Simulation summary

* ZrRh2Cu (P4/mmm, no. 123): DFT-PBEsol phonon-limited resistivity at 300 K 20.6 μΩ cm